First-principles data

Calculations on a (112̄0)-oriented surface of trigonal Nb₅WOs₂ [P3₁21] with r²SCAN yield a surface energy per unit area of 3.09 J m-2.
With r²SCAN+rVV10, we obtain for a (012)-oriented surface of orthorhombic Cs₁₂Ag₅BiCuTa₅Te₂₄ [F222] a surface energy per unit area of 0.22 J m-2.
With r²SCAN, we obtain for the (110) surface of ZrP2 [I4/mcm] a surface energy per unit area of 1.39 J m-2.
Calculations on a (100)-oriented surface of cubic NaZrTi₆N₈ [Fm3̄m] with r²SCAN yield a surface energy per unit area of 1.10 J m-2.
Calculations on a (0001)-oriented surface of trigonal CsScHf₃Se₈ [P3̄m1] with r²SCAN+rVV10 yield a surface energy per unit area of 0.17 J m-2.
Calculations on the (10-13) surface of Mn3Co2As5 [P63/mmc] with r²SCAN yield a surface energy per unit area of 1.11 J m-2.
With r²SCAN, we obtain for the (001) surface of Ho3Pt2 [C2/m] a surface energy per unit area of 0.75 J m-2.
Calculations on the (11-20) surface of Nd15Al16O48 [R32] with r²SCAN yield a surface energy per unit area of 1.52 J m-2.
With r²SCAN, we obtain for a (011)-oriented surface of orthorhombic LiNdTi₂O₆ [Pmc2₁] a surface energy per unit area of 1.03 J m-2.
Calculations on the (010) surface of Be2BPN4 [Pc] with r²SCAN yield a surface energy per unit area of 3.57 J m-2.
Calculations on the (01-15) surface of RhPdAl2 [R-3m] with r²SCAN yield a surface energy per unit area of 1.71 J m-2.
Calculations on a (100)-oriented surface of monoclinic Sr₂Zr₃O₈ [C2/m] with r²SCAN yield a surface energy per unit area of 0.81 J m-2.
With r²SCAN, we obtain for a (0001)-oriented surface of trigonal Zr₁₁N₁₂ [P3̄m1] a surface energy per unit area of 0.37 J m-2.
With r²SCAN+rVV10, we obtain for a (100)-oriented surface of B1 lanthanum monoarsenide a surface energy per unit area of 0.77 J m-2.
Calculations on a (001)-oriented surface of monoclinic Ni₂₆IrPt₄AuGe₃₀BAs [Pm] (spin-paired calculation) with r²SCAN yield a surface energy per unit area of 1.34 J m-2.
Calculations on a (041)-oriented surface of orthorhombic Pr₂PdSn₆ [Cmmm] with r²SCAN yield a surface energy per unit area of 0.81 J m-2.